Calculated properties

Crystal & Space group & Case & Theory & Remark & Result \\
\hline
H-terminated Ge(110) (apart from the reaction site) & - & band of the antisymmetric deformation of GeH3 bonded to Ge (2 modes per cell) at the reacting site before the step GeH3* → GeH* + H2(g) (at two bonded surface atoms (Ge-GeH3 and Ge-H)), supercell cross-section 1.4 nm² & PBEsol & not checked against measurements & IR intensity per cell from the dynamic dipole normal to the surface 2.2 km/mol \\
low-density a-InGaZnO₄ (ρ = 4.75 g/cm³) & - & O atom (bonded to 2 In, 1 Ga and 1 Zn; 3.41 Å from the defect) at an O vacancy holding one H (charge -1; as H on metal; the missing O was bonded to 1 In, 1 Ga and 1 Zn; nearest metals Zn at 1.6 Å, Ga at 2.0 Å, In at 2.5 Å, Ga at 3.2 Å and Zn at 3.7 Å) & HSE06 on r2SCAN geometries & such values missed their lab check; a learned potential made the glass; metals trap two of the electrons, and in HSE06 such forms are almost never as stable as charge +1 & ¹⁷O quadrupole coupling constant (C_Q) -3.35 MHz \\
Mn atom at the [12̄10]-axis symmetric tilt grain boundary on the (101̄3) plane of hcp Ru & - & replacing Ru at the most open boundary site, coverage of one solute atom per 0.67 nm² & r²SCAN & this method missed its lab check & solute segregation energy, referenced to a substitutional site in bulk Ru (negative values favour segregation) -0.25 eV \\
TiSi2 & Cmcm & 0.2 at.% excess Ti & RPBE + dilute-defect thermodynamics & the same calculation in r2SCAN missed its lab check on diffusion in compounds & apparent activation energy for a-axis diffusion by the Si vacancy mechanism at 300 °C, vacancy formation plus migration 0.84 eV; apparent activation energy of a-axis diffusion by the Si interstitial mechanism at 300 °C, including defect formation and migration 5.53 eV \\
gas-phase reaction Si(OiPr)4 → SiH(OiPr)3 + Me2CO & - & - & PBE0-D3(BJ) & not checked against measurements & enthalpy of activation at 298 K (one step) 284.3 kJ mol⁻¹; molar entropy of activation for one step at 298 K and 1 bar -7 J/(mol K) \\
CaSi & Cmcm & Ca self-interstitial (Caᵢ), most favourable hollow-site position identified, excluding dumbbell configurations & RPBE + dilute-defect thermodynamics with r2SCAN vibrations & not checked against measurements & log10 ceq (per lattice site) at 400 °C, stoichiometric composition -27.2; base-10 logarithm of the equilibrium number of defects per lattice site at 400 °C in off-stoichiometric material with 0.2 at.% excess calcium -20.9; base-10 logarithm of the equilibrium number of defects per lattice site at 400 °C in off-stoichiometric material with 0.2 at.% excess silicon -32.4 \\
amorphous SiO₂ with 4.1 Si-CH₃ groups/nm² & - & C atom (in a molecule with no bond to the surface; bonded to O and 2 C; one of 2 alike) of intact adsorbed hexafluoroacetylacetone (enol), adsorbate coverage of 0.69 per nm² & r2SCAN ΔSCF on r2SCAN+rVV10 geometries & its lab check passed, but had no case like this; one small patch, and a learned potential made the glass; at best metastable, as a reacted form is lower & C 1s core-level binding energy (CLBE, from the surface's pre-adsorption vacuum level, aligned to one measured peak) 293.09 eV \\
beta-Si₃N₄ & - & H substituting for N (HN), site: N 2c (3-fold axis), charge state: +2, 1E20 defects/cc, w/o free-carrier scattering, directional avg. & PBEsol (partly with r2SCAN force constants) + T-matrix and Boltzmann transport & the same calculation in r2SCAN missed its lab check on dopants that give free carriers; the defect's scattering is probably a little low; this method makes the pure crystal's conductivity far too high; rough, as a distortion around the defect is nearly unstable & lattice contribution to thermal conductivity at room temperature including boundary scattering with Lb = 20 nm 17.2 W/(m K); lattice contribution to thermal conductivity at room temperature including boundary scattering with Lb = 100 nm 32.7 W/(m K); lattice contribution to thermal conductivity at room temperature including boundary scattering with Lb = 1000 nm 54.6 W/(m K) \\
a-In-Ga-O (cation ratio In:Ga = 1:1) & - & O atom (bonded to 2 In and 2 Ga at 1.83 to 2.17 Å), defect-free, melt-quenched sample 2 & HSE06 on r2SCAN geometries & such values missed their lab check; a learned potential made the glass & ¹⁷O quadrupole coupling constant (C_Q) 2.40 MHz \\
TiO2 & P42/mnm & (110) surface, rutile-type structure, 16.3 Å slab, relaxed in the 1×1 cell, cut between atomic planes 0.71 Å apart, with O outermost on both sides, for the Ti atom 1.06 Å below the outermost atom & r²SCAN & may depend on the slab's thickness & outward displacement from the ideal bulk position 0.19 angstrom; lateral displacement relative to the bulk-terminated position 0.01 angstrom; net Bader charge 2.33 e; closest Ti-O contact 1.819 angstrom \\
gas-phase reaction e + YS → Y⁺ + S + 2e & - & - & PBE0-D3(BJ)//ωB97X-D3(BJ) & not checked against measurements; a ground state's spin is unsure & thermochemical threshold at 0 K 11.72 eV \\
amorphous In-Ga oxide (In:Ga = 1:2) & - & O atom (bonded to 1 In and 2 Ga; 3.13 Å from the defect) at an O vacancy (charge 0; the missing O was bonded to 1 In and 2 Ga; nearest metals Ga at 1.6 Å, Ga at 1.7 Å, In at 2.2 Å, In at 3.3 Å and Ga at 3.5 Å) & r²SCAN & not checked against measurements; a learned potential made the glass; with the core hole its sign may differ & O 1s binding energy shift in the initial-state approximation, relative to the O mean in the pristine film -0.21 eV; initial-state O 1s core-level binding energy shift relative to the same atom in the defect-free structure -0.02 eV \\
interstitial N₂ in amorphous InGaZnO_x (In:Ga:Zn = 2:2:1) & - & averaged over sites adjacent to voids, EF at the CBM, relative to N₂ gas & r²SCAN & a learned potential made the glass; not checked against measurements; without dispersion & charged-state formation energy (q = 0) 0.84 eV \\
gas-phase reaction SnCl3(OEt) → SnCl3(OH) + C2H4 & - & - & transition-state theory on ωB97M(2)//PBE0-D3(BJ) & not checked against measurements & lg(k∞/s⁻¹) at T = 200 °C -12.7; lg(k∞/s⁻¹) at T = 300 °C -7.9; lg(k∞/s⁻¹) at T = 400 °C -4.6 \\
CH₃C-covered Si-terminated IrSi(011) (cell axes b < a < c) & - & cell cross-section 1.57 nm^2 & rev-vdW-DF2 & the surface itself rearranges; at best metastable in rev-vdW-DF2 & work function at a coverage of 10.2 per nm² 3.43 eV; Δq_Bader per adsorbate (mean, negative for electron gain) at 10.2 nm⁻² -0.95 e \\
gaseous SiCl4(OH2) & - & - & PBE0-D3(BJ) & - & closest Si-Cl separation between the central atom and its ligands 2.013 angstrom; longest center-to-ligand Si-Cl distance 2.027 angstrom; Si-L bond length (L bound through O) 3.610 angstrom; IAO atomic charge at the Si center 1.13 e; net Bader charge on the Si center 2.96 e \\
bare Cu(111) & - & C atom (bonded to 3 F and C; one of 2 alike) of intact adsorbed hexafluoroacetylacetone (enol), coverage 1.14 per nm² & r2SCAN ΔSCF on r2SCAN+rVV10 geometries & not checked against measurements & core-level C 1s binding-energy shift (relative to C bonded to 3 F and C in gaseous Hhfac, 1.34, 1.34, 1.34 and 1.52 Å from its heavy neighbours, after adding the adsorbate-free surface's work function) -3.01 eV; initial-state part of the C 1s shift (relative to C bonded to 3 F and C in gaseous Hhfac, 1.34, 1.34, 1.34 and 1.52 Å from its heavy neighbours, after adding the adsorbate-free surface's work function) -0.64 eV; final-state (screening) part of the C 1s shift (relative to C bonded to 3 F and C in gaseous Hhfac, 1.34, 1.34, 1.34 and 1.52 Å from its heavy neighbours, after adding the adsorbate-free surface's work function) -2.37 eV \\
adsorbed SiBrI on Si-terminated NbSi₂(101̄2) & - & - & rev-vdW-DF2 & some starts fell apart, so it may be short-lived & q_ads (Bader) -0.31 e; ΔΦ (after minus before adsorption) at one adsorbate per 1.53 nm² -0.10 eV; harmonic ν_max of the adsorbate 440 cm⁻¹ \\
pristine Rh(111) & - & Mo atom (in Cl4Mo; bonded to 4 Cl, and to 3 Rh of the surface) of the adsorbed product of the step MoCl5 → MoCl4* + Cl*, adsorbate coverage of 1.01 per nm² & r2SCAN ΔSCF on r2SCAN+rVV10 geometries & not checked against measurements; the product may have lower forms; about the mean of a spin-split line; may include a change of magnetic state; less sure for a transition metal in a compound & Mo 3d5/2 core-level shift vs. Mo bonded to 6 C in gaseous molybdenum hexacarbonyl (adsorbate-free surface work function added) -1.29 eV; final-state (screening) part of the Mo 3d5/2 shift (relative to Mo bonded to 6 C in gaseous hexacarbonylmolybdenum, after adding the adsorbate-free surface's work function) -3.14 eV \\
the reaction Al(C2H5)3* → Al(C2H5)2* + C2H5* on Al-terminated RuAl(100) precovered with 15.8 O per nm² & - & 1.07 nm² cell & optB88-vdW//rev-vdW-DF2 & the same calculation in rev-vdW-DF2 missed its lab check on clean surfaces' barriers; the surface itself rearranges; may include a further rebuilding of the surface; it binds differently on the clean surface & difference in gas-referenced transition-state energy between the covered and clean surfaces (covered − clean) -1.21 eV \\
Zn + S⁻ dissociation channel of gas-phase ZnS⁻ & - & - & ωB97M-V//ωB97X-D3(BJ) & not checked against measurements & dissociation energy D_0 1.55 eV \\
bare W(110) & - & reaction Hf(NEtMe)4 → C12H31HfN4* + H* (by C-H scission; Hf(NEtMe)4 = tetrakis(ethylmethylamido)hafnium) at a full inhibitor layer of 3-hexyne (bound by hexyne → C6H9* + ½ H2; 3.4 per nm²), 1.48 nm² cell & optB88-vdW//r2SCAN+rVV10 & not checked against measurements & ΔETS (vs. separated reactants) 1.17 eV; activation barrier from the adsorbed state 2.23 eV; ΔETS, inhibited minus uninhibited surface, each at its best site 3.89 eV; energy of the adsorbed products relative to the separated reactants 0.39 eV \\
amorphous HfO2 with 6.7 OH per nm² & - & S atom (in ClOS; bonded to O and Cl, and to O of the surface; accepting an H bond from O) of reacted SOCl2 (split into ClO2S (with O from the slab, on Hf) and Cl (on Hf)), coverage 0.84 per nm² & r2SCAN ΔSCF on r2SCAN+rVV10 geometries & not checked against measurements; one small patch, and a learned potential made the glass; other products may be lower & initial-state part of the S 2p3/2 shift (relative to S bonded to O and 2 Cl in gaseous SOCl2) -1.53 eV \\
a Si dangling bond (backed by three C) near the interface of SiO2 on the polar faces of 4H-SiC (model 3) & - & 0.6 Å into the 4H-SiC from interface 1, the Si face, (0001), of 4H-SiC against SiO2, total charge 0, reaction: Si-H → bare Si + H in a nearby bond & RPBE + transition-state theory with a kT/h prefactor & one path at one site in one model; the bonds that change differ from those named; the same calculation in HSE06 missed its lab check & log₁₀ of the forward reaction rate (s⁻¹) including zero-point energy at 125 °C -39.4; log₁₀ of the forward reaction rate (s⁻¹) including zero-point energy at 400 °C -17.8; log10 kr (s⁻¹, ZPE-corrected, T = 125 °C) 9.4; log10 kr (s⁻¹, ZPE-corrected, T = 400 °C) 11.1 \\
AlN & P63mc & In on Al's site at the I2 stacking fault on (0001), charge 0 & PBEsol on r2SCAN geometries & not checked against measurements & segregation energy at the site closest to the fault plane (negative = bound) -0.180 eV \\
OH-terminated amorphous Al₂O₃ (7.2 OH nm⁻²) & - & reaction Mo(cht)(CO)3 → Mo(cht)(CO)2* + CO (Mo(cht)(CO)3 = tricarbonyl(cycloheptatriene)molybdenum) at a full inhibitor layer of (dimethylamino)trimethylsilane (bound by SiMe3(NMe2) + H* → SiC3H9* + C2H7N; 2.7 per nm²), less one molecule per cell,, simulation cell cross-section 1.11 nm² & r2SCAN+rVV10 & an unconfirmed saddle; one patch of a glass that a learned potential made; the slab has a lower form & Bader net atomic charge of the reacting O at the saddle point -1.35 e; Bader net atomic charge of the reacting Mo at the saddle point 1.47 e; Bader net atomic charge of the reacting C at the saddle point 1.13 e \\
bare Mo(110) surface & - & reaction Mo(NMe2)4 → C8H23MoN4* + H* (by C-H scission; Mo(NMe2)4 = tetrakis(dimethylamido)molybdenum) at a full inhibitor layer of butanethiol (bound by BuSH → C4H9S* + ½ H2; 5.9 per nm²), 1.54 nm² periodic slab, gas held at 10 Pa & transition-state theory on optB88-vdW//r2SCAN+rVV10 & not checked against measurements; a structure isn't fully relaxed; from a constrained structure, not a true saddle; its electronic state is in doubt; the inhibitors move aside, over an unknown barrier; with estimated vibrations & Arrhenius activation energy for reaction from the adsorbed state (250 °C) 7.04 eV; log k (base 10, k in s⁻¹) for the surface reaction from the adsorbed state at 250 °C -58.4; log10 of the reactive sticking probability at 250 °C -71.9 \\
amorphous mixed oxide of indium, gallium and zinc in the atomic proportions 3:1:1 & - & O atom (of a hydroxyl; neighbours Zn at 1.97 Å (which has 4 O), Ga at 2.07 Å (5 O), Ga at 2.11 Å (5 O); H at 0.978 Å; 0.98 Å from the defect) at an O vacancy holding two H (charge +2; as one H on metal and a hydroxyl; the missing O was bonded to 1 In and 3 Zn; nearest metals In at 2.0 Å, Zn at 2.1 Å, Zn at 2.3 Å, Zn at 2.8 Å and Zn at 3.1 Å) & HSE06 ΔSCF on r2SCAN geometries & a learned potential made the glass; without the cell's charged background, about 0.2 eV higher per unit of positive charge & O 1s core-level binding energy shift relative to the O average in the defect-free film 1.79 eV \\
O vacancy near the o-Hf₀.₅Zr₀.₅O₂(100)/a-SiO₂ interface & - & 0.6 Å into the amorphous SiO2 from interface 1, at a site bonded to 1 Hf + 1 Si, Fermi level at the VBM of orthorhombic Hf0.5Zr0.5O2, against O2 molecules & HSE06 & one site in one model; includes a wider rearrangement of the stack; not converged with the cell's size; not checked against measurements & ΔHf (q = +2) -3.34 eV \\
gas-phase ion-pair formation e⁻ + AlMe3(OMe2) → AlMe2(OMe2)⁺ + CH3⁻ + e⁻ & - & - & PBE0-D3(BJ)//ωB97X-D3(BJ) & not checked against measurements & thermochemical threshold at 0 K 8.34 eV \\
HfO₂ layer on the (0001) surface of GaN & - & Hf atom (bonded to 7 O at 2.04 to 2.23 Å; 3.4 Å into the amorphous HfO2 from the interface at the N face (000-1) of GaN) in a stack & PBEsol ΔSCF on HSE06 geometries & atoms' shifts narrowly missed their lab check; one small model of the interface; the frozen core made Hf's shifts 21% too large in test molecules & ΔBE(Hf 4f) vs. the amorphous HfO₂ interior mean -0.36 eV; Hf 4f XPS shift (initial-state part, referenced to the average peak position inside the amorphous HfO₂ film) -0.38 eV; final-state term of ΔEB(Hf 4f) relative to the mean line inside the a-HfO₂ 0.02 eV \\
amorphous mixed oxide of indium, gallium and zinc in the atomic proportions 4:2:3 & - & In atom (bonded to 6 O at 2.10 to 2.32 Å) (the lower in coupling of 2 such), defect-free, melt-quenched sample 5 & r2SCAN with semicore states & such values missed their lab check, which had only other elements; a learned potential made the glass & quadrupole coupling constant C_Q of ¹¹⁵In -211 MHz \\